r²SCAN+rVV10 run on ordered Sn0.5Ge0.5Se (Pmc2_1) (remark: doubtful: the k-points may have missed a band edge, or a crossing of bands) finished: me* = 0.21 mₑ
GFN1-xTB (tight binding) run on AlB3N4 (Imm2), at 3 GPa (remark: doubtful: it relaxed to a cell whose proportions differ from the given one's by over 8%) finished: me* = 1.33 mₑ
DFT (PBEsol) run on HfNbNO3 (P2_1), -1.5% biaxial strain in the (001) plane, other dimensions held finished: me* = 1.16 mₑ
mBJ run on ordered Ga0.5Al0.5P (Cm), +2.4% uniaxial strain along [010], other dimensions held (remark: doubtful) finished: me* = 0.37 mₑ